crystal, symmetry, system, functional, remark, result
clean diamond(100) in the symmetric-dimer (2×1) structure, -, "C atom (bonded to H and 2 C, and to C of the surface; one of 3 alike) of intact adsorbed pyridine, θ = 0.99 nm⁻²", HSE06 ΔSCF on r²SCAN+rVV10 geometries, not checked against measurements, "C 1s core-level shift relative to C bonded to H and 2 C in gas-phase pyridine, averaged over 3 such atoms -0.22 eV"
amorphous SiO2 with 4.1 OH groups/nm², -, "C atom (in a molecule with no bond to the surface; bonded to H, C and N; one of 2 alike) of intact adsorbed imidazole, θ = 0.69 nm⁻²", PBEsol ΔSCF on r²SCAN+rVV10 geometries, "not checked against measurements; one small patch, and a learned potential made the glass; the surface is metastable, as it has a lower form", "core-level C 1s binding-energy shift (relative to C bonded to H, C and N in gaseous imidazole, a mean over 2 such atoms) -0.34 eV"
"fluorinated w-ZnO(10-10), 11.9 F nm⁻²", -, "C atom (bonded to 3 H and Si; one of 2 alike) of intact adsorbed SiMe2(NMe2)2, θ = 0.75 nm⁻²", r²SCAN ΔSCF on r²SCAN+rVV10 geometries, "not checked against measurements; the surface is metastable, as it has a lower form; a bond of the surface opens", C 1s binding energy shift relative to C bonded to 3 H and one Si in gas-phase SiMe2(NMe2)2 1.40 eV; initial-state C 1s CLS (ref.: C bonded to 3 H and Si in gas-phase BDMADMS) 2.12 eV; final-state screening contribution to the C 1s core-level shift vs C bound to 3 H and one Si in gaseous bis(dimethylamino)dimethylsilane -0.72 eV
fluorinated m-ZrO2(001) with 7.5 bridging F/nm², -, "C atom (in C3H9Si; bonded to 3 H and Si; C-Si 1.87 Å) of reacted SiMe3Cl (split into C3H9Si (on O) and Cl (on Zr)), θ = 0.93 nm⁻²", r²SCAN ΔSCF on r²SCAN+rVV10 geometries, not checked against measurements; other products may be lower, ΔEB(C 1s) relative to C bound to one Si and 3 H in gaseous (CH3)3SiCl -0.62 eV; initial state contribution to the C 1s XPS shift relative to C bonded to 3 H and Si in SiMe3Cl vapour 0.65 eV; screening contribution to the C 1s binding-energy shift relative to C bonded to 3 H and Si in chlorotrimethylsilane vapour -1.27 eV
"SiO2 (nitrided) on SiC (4H polytype, polar planes)", -, C atom (bonded to 4 Si at 1.88 to 1.91 Å; 2.8 Å from the defect's centre; 1.3 Å into the 4H-SiC from the interface at the Si face (0001) of 4H-SiC) at interstitial H (charge 0; spin moment 1 μB; 1.5 Å into the amorphous SiO2 from the interface at the Si face (0001) of 4H-SiC) in a stack, r²SCAN ΔSCF on HSE06 geometries, atoms' shifts narrowly missed their lab check; one small model of the interface; the mean of any spin-split line; includes a wider rearrangement of the stack; atoms move off their sites, C 1s chemical shift relative to the same atom in the absence of the defect 1.44 eV
hydroxylated α-Al2O3(0001) slab carrying 15.3 bridging OH groups per square nanometer of surface, -, "C atom (in C9H24N3Zr; bonded to 3 H and C; one of 3 alike) of the adsorbed product of the step O-H* + Zr(NEtMe)4 → O-Zr(NEtMe)3* + HNEtMe, θ = 0.73 nm⁻²", PBEsol ΔSCF on r²SCAN+rVV10 geometries, not checked against measurements; the product may have lower forms, C 1s binding energy shift vs. C bonded to 3 H and C in gas-phase TEMAZ -1.33 eV
"bixbyite-phase In2O3(111) after hydroxylation, with 3.4 OH/nm² in bridging positions", -, "C atom (in C2H6GaO; bonded to 2 H, C and Ga) of the adsorbed product of the step O-GaEt2* + H2O → O-GaEt(OH)* + C2H6 (earlier: GaEt3 binds at O-H and loses Et as C2H6), θ = 0.56 nm⁻²", PBEsol ΔSCF on r²SCAN+rVV10 geometries, not checked against measurements; the product may have lower forms, "ΔEB(C 1s) vs. C bonded to 2 H, C and Ga in the free GaEt3 molecule -1.07 eV"
"O-covered Ir(111) (0.25 ML, fcc sites, 2×2)", -, "C atom (bonded to 3 H and N; C-N 1.45 Å; one of 2 alike) of intact adsorbed Ta(NMe2)5, θ = 0.98 nm⁻²", RPBE ΔSCF on r²SCAN+rVV10 geometries, "not checked against measurements; at best metastable, as a reacted form is lower", C 1s XPS chemical shift vs. C bonded to 3 H and N in gas-phase Ta[N(CH3)2]5 (adsorbate-free surface work function added) -0.27 eV
hydroxylated m-HfO2(001) at a bridging OH coverage of 7.6 nm⁻², -, "C atom (bonded to 2 H, O and C) of intact adsorbed EtOH, θ = 0.95 nm⁻²", HSE06 ΔSCF on r²SCAN+rVV10 geometries, not checked against measurements, "shift in C 1s binding energy relative to C bonded to 2 H, O and C in gas-phase ethanol -0.18 eV"
clean (010) surface of β-Ga2O3, -, "C atom (bonded to H and 2 C; one of 5 alike) of intact adsorbed aniline, θ = 0.73 nm⁻²", PBEsol ΔSCF on r²SCAN+rVV10 geometries, "not checked against measurements; the surface is metastable, as it has a lower form", "carbon 1s core-level binding-energy shift relative to C bonded to H and 2 C in gaseous aniline, a mean over 5 such atoms 1.03 eV"
anatase TiO2(101) fluorinated to 5.2 terminal and 5.2 bridging F per nm², -, "C atom (bonded to 2 O and C) of intact adsorbed acetic acid, θ = 0.86 nm⁻²", HSE06 ΔSCF on r²SCAN+rVV10 geometries, "not checked against measurements; less sure, as electrons probably drifted into a level that the hole pulls down", C 1s core-electron binding energy shift (ΔCEBE) relative to C bound to 2 O and C in an isolated AcOH molecule 0.87 eV
clean MgO(100), -, "C atom (in a molecule with no bond to the surface; bonded to H, 2 C and Hf; one of 5 alike) of intact adsorbed HfCp(NMe2)3, θ = 0.71 nm⁻²", HSE06 ΔSCF on r²SCAN+rVV10 geometries, not checked against measurements, "BE(C 1s) − BE(C 1s of C bonded to H, 2 C and Hf in gaseous HfCp(NMe2)3) 0.03 eV"
pristine (010) facet of Pnma NiSi (smallest lattice constant b), -, "C atom (bonded to 3 H and C; one of 4 alike) of intact adsorbed Zr(NEtMe)4, θ = 0.44 nm⁻²", r²SCAN ΔSCF on r²SCAN+rVV10 geometries, "not checked against measurements; the thin slab distorts; the surface is metastable, as it has a lower form; partly dissociated, with a bond stretched by over 18%", "core-level C 1s binding-energy shift (relative to C bonded to 3 H and C in gaseous Zr(NEtMe)4, after adding the adsorbate-free surface's work function) -0.73 eV; initial-state part of the C 1s shift (relative to C bonded to 3 H and C in gaseous Zr(NEtMe)4, after adding the adsorbate-free surface's work function) 1.30 eV; final-state (screening) part of the C 1s shift (relative to C bonded to 3 H and C in gaseous Zr(NEtMe)4, after adding the adsorbate-free surface's work function) -2.03 eV"
4H-SiC, "P63mc, hexagonal", "F_{i}–Sc_{Si} center, 4H polytype, charge -2, on the Si site with 4 C at 1.88 to 1.89 Å, atom: C with 3 Si at 1.77 to 1.87 Å, 1 Sc at 2.15 Å and 1 F at 2.25 Å, 2.1 Å from the defect", r²SCAN ΔSCF, such values missed their lab check, C 1s core-level shift relative to the same site in the perfect crystal -2.18 eV; C 1s core-level shift with respect to the site-averaged pristine bulk value -2.21 eV; initial-state contribution to the C 1s core-level shift relative to the same site in the perfect crystal -2.09 eV; core-hole screening component of the carbon 1s XPS chemical shift vs. the same crystallographic site in the defect-free crystal -0.09 eV
bare W(110), -, "C atom (bonded to H and 2 C, and to 2 W of the surface) of intact adsorbed benzaldehyde, coverage 0.88 per nm²", PBEsol ΔSCF on r²SCAN+rVV10 geometries, not checked against measurements, "core-level C 1s binding-energy shift (relative to C bonded to H and 2 C in gaseous benzaldehyde, 1.39 and 1.39 Å from its heavy neighbours, after adding the adsorbate-free surface's work function) -1.17 eV"
zinc-blende ZnS(110) with 1 H2S per top Zn (⅓ dissociated into SH and H), -, "C atom (in C2H6S; bonded to 3 H and C) of reacted EtSH (bonded to the surface, from which H2S came loose), θ = 0.82 nm⁻²", r²SCAN ΔSCF on r²SCAN+rVV10 geometries, "not checked against measurements; the surface is metastable, as it has a lower form; other products may be lower", C 1s binding energy shift relative to C bonded to 3 H and C in gas-phase ethanethiol -0.81 eV; initial-state part of the C 1s shift (relative to C bonded to 3 H and C in gaseous EtSH) 0.35 eV; final-state (screening) part of the C 1s shift (relative to C bonded to 3 H and C in gaseous EtSH) -1.16 eV